First-principles data

W(110)/a-SiO2/W(110) MIM structure with 1.8 added oxygen atoms per nm², O atom (bonded to 1 Si at 1.58 Å and 1 Al at 1.74 Å with an angle of 142°; bonded to the added Al; 3.6 Å into the amorphous SiO2 from the electrode's outer plane) at Al on Si's site (3.0 Å into the amorphous SiO2 from the electrode's outer plane) in a stack by PBEsol ΔSCF on r²SCAN geometries (remark: atoms' shifts narrowly missed their lab check; one small model of the interface; the stack has a lower, rebuilt form; includes a wider rearrangement of the stack) -> core-level O 1s binding-energy shift (relative to the same atom without the defect) -1.01 eV, initial-state part of the O 1s shift (relative to the same atom without the defect) -1.01 eV, final-state (screening) part of the O 1s shift (relative to the same atom without the defect) 0.00 eV
Ru(10-10) with 1.1×10¹⁴ F/cm² on its terrace, etch step *Ru + *F → RuF(g) (the Ru is an adatom, and takes F from the terrace), 0.92 nm² cell by RPBE//r²SCAN+rVV10 (remark: not checked against measurements; its electronic state is in doubt; r2SCAN+rVV10's magnetism here may be an artefact; the saddle may be that of another motion) -> activation barrier 0.12 eV, reverse barrier (from the adsorbed products) -0.04 eV
wurtzite GaN with 8.33% Li and 16.7% Zr on the cation sublattice, stress-free, one quasi-random Ga36Zr8Li4N48 cell by r²SCAN+rVV10 (remark: not checked against measurements) -> lattice constant a 3.266 Å, lattice constant c 5.178 Å
fluorinated monoclinic HfO2(001), with 7.6 bridging F per nm², surface Hf atom (bonded to 4 O and 2 F, and to C of the adsorbate; 1.1 Å below the adsorbate-free surface's top heavy atom) beside intact adsorbed SiMe3(NHSiMe3), coverage 0.95 per nm² by r²SCAN+rVV10 (remark: one of several forms of this termination; the surface is metastable, as it has a lower form) -> shortest bond length Hf-O 1.93 Å, longest bond length Hf-O 2.21 Å, shortest bond length Hf-F 2.10 Å, longest bond length Hf-F 2.15 Å, bond length Hf-C (to the adsorbate) 2.85 Å
amorphous Ga-Zn mixed oxide with a molar Ga-to-Zn ratio of 5:1, Zn atom (bonded to 4 O at 1.95 to 2.10 Å), defect-free, quenched sample 7 by HSE06 on r²SCAN geometries (remark: such values missed their lab check; a learned potential made the glass; the sign means little, as η is near 1) -> quadrupole coupling C_Q of ⁶⁷Zn 17.9 MHz
bare GaN(10-10), band of the antisymmetric deformation of CH3 bonded to N (mixed with the umbrella of CH3 bonded to N; 17 modes per cell) at the reacting site after the step Hf(NMe2)4 → Hf(NMe2)3* + NMe2*, 1.0 nm² cell by rev-vdW-DF2 (remark: the product may have lower forms) -> harmonic wavenumber (intensity-weighted mean) 1428 cm-1
ZnInGaO4 (indium gallium zinc oxide) in R3m, substitutional Sr impurity at the Ga site by r2SCAN meta-GGA -> Bader charge of the Sr atom (defect charge +1) 1.58 e
ordered Ga0.75Al0.25P in P-43m, substitutional Sb impurity at the Al site, an ordered alloy by DD-RSH-CAM (remark: a charge may not be stable) -> transition level above valence band (0/-1) 2.36 eV, transition level below conduction band (0/-1) 0.02 eV
reaction Ru(acac)2(CO)2* → Ru(acac)(CO)2* + acac* on Ru/Si-terminated CsCl-type RuSi(110), acac: acetylacetonate by r²SCAN+rVV10//rev-vdW-DF2 (remark: the same calculation in rev-vdW-DF2 missed its lab check; DFT didn't follow the whole path) -> activation barrier from the adsorbed reactant 0.71 eV
Ti3SiC2 (titanium silicon carbide) in P63/mmc, Ir_i migration by optB86b-vdW on r²SCAN geometries (remark: not checked against measurements) -> migration barrier (within the (001) plane) 0.58 eV, upper bound on the migration barrier (in all three dimensions) 9.18 eV, solution energy at the highest saddle (against bulk Ir) 0.97 eV
p(2×2) asymmetric-dimer model of clean Ge(100), one impact of a neutral 15 eV Ar atom, incident along the normal, on a line that passes 1.00 Å from Ge 1.6 Å below the top and 1.57 Å from Ge 3.0 Å below the top, slab at 0 K, at the moment of the greatest force on the projectile by RPBE on r²SCAN geometries (remark: not checked against measurements; one trajectory, not a mean) -> potential energy (relative to the slab at rest and the projectile far away) 7.82 eV
beta-Ga2O3 in C2/m, Zn on Ga's site next to interstitial Ga, charge +2, on the Ga site with 4 O at 1.84 to 1.87 Å, atom: O with 3 Ga at 1.87 to 2.18 Å and 1 Zn at 2.00 Å, 2.0 Å from the defect by r²SCAN ΔSCF (remark: such values missed their lab check) -> core-level O 1s binding-energy shift (relative to the same site in the perfect crystal) 0.92 eV, core-level O 1s binding-energy shift (relative to the mean over O's sites in the perfect crystal) 0.69 eV, initial-state part of the O 1s shift (relative to the same site in the perfect crystal) 1.10 eV, final-state (screening) part of the O 1s shift (relative to the same site in the perfect crystal) -0.18 eV
HfC (hafnium carbide) in Fm-3m, vacancy-mediated La diffusion, on Hf's site, paired with a vacancy of Hf by PBEsol on r²SCAN geometries (remark: not checked against measurements) -> solute-vacancy binding energy (positive if they attract) 2.90 eV
activated complex through which SnH3(CH3) and SiH4 exchange ligands in the gas phase to form SnH4 and SiH3CH3, singlet path by ωB97X-D3(BJ) -> Si-C distance (forming bond) 2.17 Å, Si-C Mayer bond order (forming bond) 0.60
hydroxylated (101) face of α-cristobalite SiO2 with 4.9 OH nm⁻² present as single silanols, band of the Si-O stretch of OH bonded to Hf and Si (one mode per cell) at the reacting site after the step Ge-O-H* + Hf(NMe2)4 → Ge-O-Hf(NMe2)3* + HNMe2 (earlier: GeCl4 binds at O-H and loses Cl as HCl, then H2O replaces the grafted group's Cl with OH, releasing HCl (three times)), 1.6 nm² cell by DFT (PBEsol) (remark: not checked against measurements; the product may have lower forms; rough, from few k-points) -> infrared intensity (per cell, summed over both in-plane directions) 81 km/mol
amorphous Ga-Zn oxide (Ga:Zn = 1:2), O atom (bonded to 2 Ga and 2 Zn; 3.07 Å from the defect) at interstitial H (charge +1; as a hydroxyl; nearest metals Zn at 2.4 Å, Ga at 2.4 Å, Zn at 2.5 Å, Zn at 2.7 Å and Ga at 2.9 Å) by LAK on r²SCAN geometries (remark: such values missed their lab check; a learned potential made the glass) -> quadrupole coupling C_Q of ¹⁷O 2.66 MHz
amorphous In-Ga mixed oxide with a molar In-to-Ga ratio of 2:1, In atom (bonded to 5 O at 2.06 to 2.25 Å), defect-free, quenched sample 8 by r2SCAN meta-GGA (remark: such values missed their lab check, which had only other elements; a learned potential made the glass) -> quadrupole coupling C_Q of ¹¹⁵In 216 MHz, field-gradient asymmetry η 0.83
In-Ga-Zn oxide (amorphous, 5:1:3 metal atomic ratio), In atom (bonded to 6 O; 3.21 Å from the defect) at an O vacancy holding one H (charge -1; as H on metal; the missing O was bonded to 3 In and 1 Zn; nearest metals In at 1.6 Å, In at 2.0 Å, Zn at 2.1 Å, In at 2.7 Å and In at 3.4 Å) by r2SCAN meta-GGA (remark: such values missed their lab check, which had only other elements; a learned potential made the glass; it may ionize in a larger cell; metals trap two of the electrons, and in HSE06 such forms are almost never as stable as charge +1) -> quadrupole coupling C_Q of ¹¹⁵In -184 MHz, field-gradient asymmetry η 0.15
the first transition state in the aqueous oxidation of the Ge-Si bond of GeH3-SiH3 (a cluster model of SiGe) by H2O2 with NH3, 3 further explicit waters, etchant at 1 mol/L, its parts already together, multistep oxidation; at this point: Si-O forms by ωB97M-V/SMD//B3LYP-D4 -> Ge-Si Wiberg bond order (bond to the leaving group) 0.97, intrinsic atomic orbital charge on the central Ge 0.19 e, intrinsic atomic orbital charge on the leaving Si 0.49 e
dissociation of adsorbed CH3C(CH2)N into CH2C(CH2)N* and H* on Al-terminated NiAl(100) by harmonic transition-state theory on r²SCAN+rVV10//rev-vdW-DF2 (remark: the same calculation in rev-vdW-DF2 missed its lab check on barriers) -> log10 of the forward rate constant in s⁻¹ (200 °C) 3.4, log10 of the forward rate constant in s⁻¹ (300 °C) 5.0, log10 of the forward rate constant in s⁻¹ (400 °C) 6.1, log10 of the backward rate constant in s⁻¹ (300 °C, per site at unit coverages) -4.3
CHCCH(O)CHCCH(a) → CHCCHCH(O)CC(a) + H(a) on the Rh(100) facet by r²SCAN+rVV10//rev-vdW-DF2 (remark: not checked against measurements) -> reaction energy (each species adsorbed separately) 0.14 eV
single aluminum adatom at an A-type step, with its square microfacet, on Re(0001) by transition-state theory on PBEsol with r²SCAN+rVV10's prefactor (remark: the same calculation in r2SCAN+rVV10 missed its lab check on barriers) -> rate per path of hopping along the step's foot (25 °C) 430 s⁻¹, rate per path of hopping along the step's foot (100 °C) 48000 s⁻¹, rate per path of hopping along the step's foot (250 °C) 1e+07 s⁻¹, rate per path of hopping along the step's foot (400 °C) 2e+08 s⁻¹
hexagonal boron nitride, substitutional Al impurity at the B site next to a substitutional C impurity at the N site, at the measured lattice, charge +1, atom: B with 2 N at 1.42 to 1.45 Å and 1 C at 1.50 Å, 1.5 Å from the defect by r2SCAN meta-GGA -> Bader charge of B (ground state) 2.14 e, change in the Bader charge of B (from the perfect crystal) -0.08 e
gas-phase ligand exchange Ru(acac)3 + BH3 → RuH(acac)2 + BH2OC(CH3)(CHC(CH3)(O)), acac: acetylacetonate by PW6B95-D3(BJ)//ωB97X-D3(BJ) (remark: not checked against measurements) -> reaction enthalpy at 298 K -87.0 kJ/mol